Simulation summary

| Formula | Space group | Case | Theory | Remark | Result | lab value |
|---|---|---|---|---|---|---|
| Ni3Fe | - | (111)-oriented film, ca. 10 Å thick, outermost nickel exchanged for palladium | revPBE | doubtful | spin polarisation of the electronic states near the Fermi level -55.02 % | - |
| tetragonal RhCuAl6 | P4/mmm | Fe_Al center (next to 9 Al and 4 Rh), 1/24 substitution | GGA-PBEsol | - | spin polarisation of the electronic states near the Fermi level -6.24 %; net spin magnetic moment per cell 1.956 μ_B; maximum spin magnetic moment on a single atom 1.980 μ_B | - |
| Cu | - | (111)-oriented film, ca. 10 Å thick, outermost copper exchanged for nickel | GGA-PBEsol | doubtful | spin polarisation of the electronic states near the Fermi level -45.03 %; maximum spin magnetic moment on a single atom 0.320 μ_B | - |
| D03 Fe3Si | - | - | LDA | - | spin polarisation of the electronic states near the Fermi level 25.73 %; maximum spin magnetic moment on a single atom 2.281 μ_B | ordered moment 2.2 μB (DO3, for Fe, Fe [B] site, 8 Fe neighbours) |
| trigonal Mn9Ag2IrN3 | P-3m1 | - | GGA-PBE | - | spin polarisation of the electronic states near the Fermi level 14.29 %; maximum spin magnetic moment on a single atom 2.869 μ_B; mixing enthalpy with respect to Pm-3m Mn3IrN and Pm-3m Mn3AgN -5.487 meV atom⁻¹ | - |
| hexagonal NiFe (11-20) | P-6m2 | thickness t = 8.6 Å | GGA-PBE | doubtful | spin polarisation of the electronic states near the Fermi level -71.91 % | - |
| hexagonal CoCu (11-20) | P-6m2 | thickness t = 4.9 Å | GGA-PBEsol | doubtful | spin polarisation of the electronic states near the Fermi level -63.03 % | - |
| rhombohedral PtPd2Ni | R3m | - | r²SCAN | - | spin polarisation of the electronic states near the Fermi level -38.02 %; maximum spin magnetic moment on a single atom 0.943 μ_B | - |
| tetragonal FePt2Ni | P4/mmm | Mn_Fe center, 25% Mn doping | GGA-PBE | - | spin polarisation of the electronic states near the Fermi level -33.84 % | - |
| tetragonal MnGaGe (100) | P4/nmm | thickness t = 3.9 Å | GGA-PBE | doubtful | spin polarisation of the electronic states near the Fermi level -31.94 % | - |
| L11 NiCu | R-3m | Au_Cu center, 25% Au doping | TPSS | doubtful | spin polarisation of the electronic states near the Fermi level -32.24 %; net spin magnetic moment per cell 1.239 μ_B | - |
| monoclinic Pt2Ni3 (100) | C2/m | thickness t = 3.7 Å | GGA-PBE | - | spin polarisation of the electronic states near the Fermi level -70.05 %; maximum spin magnetic moment on a single atom 0.873 μ_B | - |